compound	space group	system	theory	minimum O-W distance [Å]
cubic W	#229	Al-O pair (Al on W's site and interstitial O), cell with 108 lattice sites, defect–defect distance 4.78 Å, 1 bridging host atom, O 4-fold coordinated to W	DFT-r2SCAN	1.94